First-principles data

Calculations on cubic BaFeO3 in Pm-3m (ε_[001] = +1.2%, uniaxial) with r2SCAN meta-GGA yield a DOS within ~0.2 eV of E_F of 0.130 states/eV per atom, a spin polarization near the Fermi level of 72.47 %, a maximum spin magnetic moment on a single atom of 3.458 Bohr magnetons, an energy relative to the unstrained structure of 0.739 meV per atom and a tension-positive uniaxial stress of 1.894 GPa. With optB88-vdW, we obtain for AuSn4InSb4 in P2 (under 6 GPa pressure) a DOS within ~0.2 eV of E_F of 0.474 states/eV per atom. With r2SCAN+rVV10, we obtain for SnS2O8 in C2/m (at 2 GPa) a longest center-to-vertex distance in the O coordination polyhedron of 1.523 Å and a change in cell volume of -6.731 %. Calculations on Mn2SbN in P-6m2 with HSE06 hybrid DFT (remark: not the ground state; doubtful: it includes the strain energy of another functional's geometry) yield a ΔH_f of 0.1 eV/atom.